Calculated properties

[r²SCAN+rVV10] hydrogenated amorphous Si network (H12Si108) in which 10% of the atoms are H, one Ne atom, static, min.-energy site, 1 cell, d(center–nearest atom) = 2.6 Å in pristine glass, min. contact d(Ne···H) = 2.62 Å (remark: a learned potential made the glass): net Bader charge of the neon atom = -0.03 e, largest shift in position of a host atom = 0.02 angstrom, glass-network distortion energy ΔE_dist = 0.00 eV
[r²SCAN with HSE06 band edges + a polaron self-interaction correction] indium gallium zinc oxide (ZnInGaO4) [R3m], Na substitutional on Zn (NaZn), under the most favourable growth conditions for the dopant, Δμ_Na = -2.34 eV and Δμ_Zn = -2.18 eV relative to the elemental phases (remark: not checked against measurements): defect formation energy at the valence band maximum (q = 0) = 2.39 eV
[r²SCAN with HSE06 band edges] cubic indium oxide, Nb substitutional on In (NbIn), 24d site, 6-fold O coordination, mean distance 2.19 Å (remark: a further charge may be stable): highest stable charge state = 2 e, lowest thermodynamically stable charge state = 0.00 e
[rev-vdW-DF2] splitting of Nb(CH2)(CH3)* into Nb(CH3)* and CH2* on the NbSi2(10-12) surface with silicon as the outermost layer: length of the breaking Nb-C bond in the transition state = 3.13 angstrom, TS imaginary mode frequency with a frozen slab (absolute value) = 64 cm^-1, net Bader charge of the adsorbate at the transition state = -0.37 e, zero-point vibrational energy correction to the forward reaction barrier = -0.02 eV
[DD-PBE0] O vacancy with one H inside, in amorphous InGaO (cation ratio In:Ga = 2:1), averaged over sites (remark: a learned potential made the glass; not checked against measurements; leaves out levels buried in the valence band, so may be too shallow; some of its traps are shallow in r2SCAN, and may ionise in a larger cell): EKS − E_CBM for the filled defect level, q = -1 = -1.38 eV
[transition-state theory on RPBE with r²SCAN+rVV10's prefactor] single ruthenium adatom at a close-packed step of W(110) (remark: the same calculation in r2SCAN+rVV10 missed its lab check on barriers): k_terrace per path for hopping (T = 25 °C) = 0.0016 s⁻¹, k_terrace per path for hopping (T = 100 °C) = 1.7 s⁻¹, k_terrace per path for hopping (T = 250 °C) = 5000 s⁻¹, k_terrace per path for hopping (T = 400 °C) = 410000 s⁻¹
[r²SCAN-D4/SMD//B3LYP-D4] aqueous cleavage of the Si-N bond of Si(OSi(OH)3)(OH)2-NHSiH3 (a cluster model of nitride with silica on it) by HF, 3 additional explicit H₂O, etchant at 1 mol L⁻¹, associative reaction path (remark: this method missed its lab check; the change with temperature is unreliable; ωB97M-V's Si-N barriers are far below those from measured etch rates): decadic logarithm of the Eyring–Polanyi rate per bond in s⁻¹ at 80 °C with etchant at 1 mol dm⁻³ = 6.9
[HSE06 on r²SCAN+rVV10 geometries] a free-standing (101) film of 5 cation layers cut from monoclinic (P21/c) HfO2, bare (remark: not checked against measurements; the k-mesh can miss a band edge): E_vac − E_VBM at the surface with the higher E_vac = 8.04 eV, ionization energy of the surface with the lower vacuum level = 7.29 eV, higher-vacuum-level-side electron affinity = 2.41 eV, EA (lower-vacuum-level face) = 1.66 eV, calculated Eg (counting any surface states) = 5.63 eV
[PBE0-D3(BJ)//ωB97X-D3(BJ)] gas-phase dissociative ionization e⁻ + Ti(NMe2)(OH) → Ti(OH)⁺ + NMe2 + 2 e⁻ (remark: not checked against measurements; an electronic state is unsure): thermochemical threshold Eth(0 K) = 9.93 eV
[scalar-relativistic MP2] neutral Se atom interacting with a neutral Pd atom in vacuum, lowest-energy state found, classical scattering from the repulsive branch, as a function of c.m. collision energy (remark: not checked against measurements): σm at 100 eV = 4.42 Å², σm at 300 eV = 2.91 Å², σm at 1000 eV = 1.61 Å², σm at 3000 eV = 0.846 Å²
[ωB97X-D3(BJ)] gaseous GaMe2(OSiMe3), name: dimethyl(trimethylsiloxo)gallium: stockholder (Hirshfeld) charge on Ga = 0.58 e, q_Hirshfeld per Me ligand = -0.14 e, Hirshfeld charge on the trimethylsiloxo ligand = -0.31 e
[r²SCAN+rVV10] single Cu adatom at an A-type step on Cu(111) with Mg in every other edge site (remark: the adatom is metastable, as it's lower once it enters or rearranges the surface; the added element's arrangement is assumed): step-foot site energy referenced to the terrace = -0.599 eV
[RPBE//rev-vdW-DF2] the reaction HCO* → CH* + O* on Co/Si-terminated CoSi(100) precovered with 13.7 Si per nm², 1.17 nm² cell (remark: not checked against measurements; the surface itself rearranges): reaction energy E_rxn, non-interacting separate adsorbates = -1.08 eV
[r2SCAN] amorphous indium-zinc oxide (1:2 In:Zn), O atom (bonded to 3 In and 1 Zn; 4.00 Å from the defect) at interstitial H (charge -1; as a hydroxyl; nearest metals Zn at 2.5 Å, Zn at 2.5 Å, Zn at 2.6 Å, Zn at 2.6 Å and In at 2.7 Å) (remark: such values missed their lab check; a learned potential made the glass; it may ionize in a larger cell; metals trap two of the electrons, and in HSE06 such forms are almost never as stable as charge +1; the sign means little, as η is near 1): C_Q(¹⁷O) = -2.26 MHz, electric field gradient asymmetry parameter = 0.91
[ωB97M-V//ωB97X-D3(BJ)] removal of one fluorine atom from an isolated GeF(NH2)3 molecule to leave Ge(NH2)3 (remark: not checked against measurements): ΔE_diss(0 K) = 5.61 eV
[LC-ωPBE-D3(BJ)/SMD//B3LYP-D4] Si-H cleavage by OH⁻(aq) in SiH(SiH3)2-H (cluster model for Si), 6 additional explicit H₂O, etchant at 1 mol L⁻¹, associative reaction path (remark: this method missed its lab check; the change with temperature is unreliable): decadic logarithm of the Eyring–Polanyi rate per bond in s⁻¹ at 80 °C with etchant at 1 mol dm⁻³ = 1.3
[r²SCAN+rVV10] individual Co atom on the (0001) surface of Ti (remark: this method missed its lab check on metal adatoms; functionals disagree on its spin): adsorption energy referenced to the isolated gas-phase atom (negative if bound) = -4.150 eV
[r²SCAN on r²SCAN+rVV10 geometries] W-site-doped 2H-WSe2 (P63/mmc) with an atomic ratio Ta/(W + Ta) of 2% (3.2×10²⁰ cm⁻³), periodically doped bulk layered solid, neutral dopants, cell held at the pristine r2SCAN+rVV10 size and shape, no spin-orbit interaction (remark: not checked against measurements): hole–dopant scattering potential (rms matrix element × cell volume) for states 1.16 Å⁻¹ apart and 0.22 eV from the band edge = 22 eV Å³
[r²SCAN+rVV10] wurtzite-structure Al0.75Sc0.25N containing 2.08 at.% magnesium and 2.08 at.% zirconium relative to total cations, σ = 0, single SQS configuration, Al34Sc12ZrMgN48 (remark: this method missed its lab check): kt^2 = 16.3 %
[r²SCAN ΔSCF on r²SCAN+rVV10 geometries] clean Mo(110), C atom (bonded to N and 2 C, and to Mo of the surface; C-N 1.40 Å, C-C 1.41 to 1.45 Å, C-surface Mo 2.19 Å) of intact adsorbed benzotriazole, 0.89 nm⁻² coverage (remark: not checked against measurements): core-level C 1s binding-energy shift (relative to C bonded to N and 2 C in gaseous benzotriazole, 1.38, 1.40 and 1.41 Å from its heavy neighbours, after adding the adsorbate-free surface's work function) = -1.12 eV, initial-state part of the C 1s shift (relative to C bonded to N and 2 C in gaseous benzotriazole, 1.38, 1.40 and 1.41 Å from its heavy neighbours, after adding the adsorbate-free surface's work function) = 1.83 eV, final-state (screening) part of the C 1s shift (relative to C bonded to N and 2 C in gaseous benzotriazole, 1.38, 1.40 and 1.41 Å from its heavy neighbours, after adding the adsorbate-free surface's work function) = -2.95 eV
[r2SCAN] ordered Hf0.5Zr0.5O2 [Pc], complex formed by a N substitutional on O and an Al substitutional on Zr (NO–AlZr), alloy with ordered site occupancies, energetically preferred defect structure taken separately for each charge (remark: the supercell may bias an open shell's anisotropy; not checked against measurements): lowest principal value of the defect elastic dipole, q = -1, Fermi energy at the valence-band maximum (expansion positive) = -5.8 eV, intermediate principal value of the elastic dipole tensor (positive = expansive) for charge state -1, Fermi level at the VBM = -3.7 eV, maximum principal elastic dipole, charge -1, EF − E_VBM = 0 (positive for expansion) = 4.1 eV
[RPBE//rev-vdW-DF2] the reaction cyclo[C(CH2CH3)(SiCl3)CHCHCHCH]* → cyclo[C(CH2CH3)(SiCl2)CHCHCHCH]* + Cl* on Si-terminated NiSi2(111) (remark: not checked against measurements): reaction energy E_rxn, non-interacting separate adsorbates = -0.56 eV
[PW6B95-D3(BJ)//ωB97X-D3(BJ)] gas-phase reaction between SiCl(CH3)3 and SiH2 yielding the insertion product CH3SiH2SiCl(CH3)CH3 (remark: the same calculation in ωB97M-V missed its lab check on activation energies): H(TS) − H(separated reactants) at 298 K on the singlet (S = 0) surface = 15.0 kJ mol⁻¹
[ωB97X-D3(BJ)] transition state of the gas-phase reaction CoCp(CO) + SiH3NHSiH3 → CoH(N(SiH3)2)Cp(CO), triplet path; second reactant: a molecular model of an imide bridge; surface modeled: silicon nitride: magnitude of the imaginary wavenumber = 795 cm^-1, net charge of the first reactant fragment from Hirshfeld population analysis = 0.24 e, total spin population on the atoms of the first reactant = 2.02